formula & symmetry & system & method & remark & E_f [eV] \\
\hline
MgZn5O6 & R3 & neutral Zn vacancy (site 1 of 3), 24-atom cell, from the pure elements & MACE-MPA-0 (machine-learned potential) & - & 4.8 \\
orthorhombic ordered CdS0.875Se0.125 & Cmmm & neutral V_Cd center (site 4 of 4), vs. pure elements, 32 atoms/cell & MACE-MPA-0 (machine-learned potential) & - & 2.1 \\
Ga2AlAs3 & Cm & neutral Al-on-Ga antisite, 30-atom cell, from the pure elements & PET-OMat-S (machine-learned potential) & - & -0.3 \\
NbWTe4 & P-6m2 & neutral Te vacancy (next to 3 Nb), 24-atom cell, from the pure elements & LDA & doubtful: it includes the strain energy of another functional's geometry & 2.2 \\
tetragonal WPt intermetallic & P4/mmm & neutral V_Pt center, 32-atom simulation cell, W-rich chemical potentials & PBE & - & 2.5 \\
triclinic ordered Sb2Se0.5Te2.5 & P1 & neutral Se_i center, vs. pure elements, 30 atoms/cell & PET-OMat-S+D3(BJ) (machine-learned potential) & - & 1.4 \\
tetragonal lithium antimonide (LiSb) & P4/mmm & neutral Sb_Li center, 32-atom simulation cell, Li-rich chemical potentials & TPSS & doubtful: it includes the strain energy of another functional's geometry & 2.7 \\
monoclinic ordered Ta1.5Nb0.5O5 & Pm & neutral V_O center (site 3 of 10), vs. pure elements, 28 atoms/cell & PBEsol & doubtful: it includes the strain energy of another functional's geometry & 6.2 \\
6R-CaSi2 & R-3m & neutral Si vacancy (site 1 of 2), 24-atom cell, Ca-rich & PET-OMat-S (machine-learned potential) & - & 0.2 \\
hexagonal ordered W0.5Mo0.5Te2 & P-6m2 & neutral V_Te center (next to 3 Mo), vs. pure elements, 24 atoms/cell & PET-OMAD-S (machine-learned potential) & doubtful: it includes the strain energy of another functional's geometry & 2.9 \\
rock-salt PbS & - & neutral S_Pb center, 32-atom simulation cell, S-rich chemical potentials & SevenNet-l3i5 (machine-learned potential) & - & 1.3 \\
trigonal ordered Ge0.25Si0.75 & P3m1 & neutral V_Si center (next to 3 Ge and 1 Si), 36-atom simulation cell, Ge-rich chemical potentials & PET-OMat-S (machine-learned potential) & - & 2.9 \\